DFT results

## Pt2PdAu3 in P-3m1
r²SCAN results
remark: doubtful
energy of mixing from PtPd2 and PtAu2 in the P-3m1 structure: -31.32 meV/atom